compound, symmetry, functional, ionization potential [eV]
actinium sulfide(100) slab, "Pnma, #62", r2SCAN, 6.02